{"compound": "Nb2Ta", "space_group": "Fmmm", "system": "-2.4% equibiaxial strain in (001)", "method": "DFT (LDA)", "density of states within about 0.2 eV of the Fermi level [states/eV per atom]": 1.466, "mean Fermi velocity [10⁵ m/s]": 4.624}
{"compound": "Cr2SbTe", "space_group": "P-6m2", "method": "SevenNet-0 (machine-learned potential)", "volume [Å³ per atom]": 21.6}
{"compound": "HfZrSiGe", "space_group": "Pm", "system": "+2% biaxial strain in the (001) plane", "method": "DFT-PBEsol", "volume [Å³ per atom]": 17.8}
{"compound": "NiLa2Si6", "space_group": "Amm2", "method": "DFT-PBE", "volume [Å³ per atom]": 19.8}
{"compound": "V3Ni2Si3", "space_group": "Cmcm", "method": "DFT-PBE", "volume [Å³ per atom]": 12.7}
{"compound": "RuCo3Si8", "space_group": "Cmmm", "system": "at 10 GPa", "method": "DFT-PBE", "longest distance from Co to its first shell of neighbours [Å]": 2.321, "change in volume [%]": -4.915}
{"compound": "Ti4Cr2AlSn4", "space_group": "Immm", "method": "DFT-PBE", "largest spin moment on one atom [μB]": 2.570}
{"compound": "Al2LuLaO6", "space_group": "P4/mmm", "method": "MACE-MPA-0 (machine-learned potential)", "elastic constant C44 [GPa]": 134.2}
{"compound": "NiTi3Si4", "space_group": "Pm", "system": "+0.75% equibiaxial strain in (001)", "method": "DFT-PBEsol", "volume [Å³ per atom]": 13.8}
{"compound": "InGa2PBi2", "space_group": "I-4m2", "method": "r2SCAN+rVV10", "density of states within about 0.2 eV of the Fermi level [states/eV per atom]": 0.088}
{"compound": "PdPt3Ge2Si2", "space_group": "Pm", "method": "RPBE", "remark": "doubtful: it includes the strain energy of another functional's geometry", "formation energy [eV per atom]": -0.53}
{"compound": "AlBNAs", "space_group": "P3m1", "method": "PET-OMat-S (machine-learned potential)", "remark": "doubtful: it includes the strain energy of another functional's geometry", "formation energy [eV per atom]": 0.06}
{"compound": "BaPI", "space_group": "Cc", "system": "+2.4% biaxial strain in (100), no Poisson relaxation", "method": "HSE06@PBE", "computed smallest direct gap [eV]": 0.944}
{"compound": "HfSrO3", "space_group": "Imma", "method": "PET-MAD-S 1.6 (machine-learned potential)", "volume [Å³ per atom]": 13.7}
{"compound": "LaCeAl2Sn2", "space_group": "P-6m2", "method": "DFT-PBEsol", "formation energy [eV per atom]": -0.53}
{"compound": "Al4Cr3C6", "space_group": "R-3m", "method": "PET-OMat-S (machine-learned potential)", "lowest optical phonon at the zone centre (negative if imaginary) [cm⁻¹]": 97.63}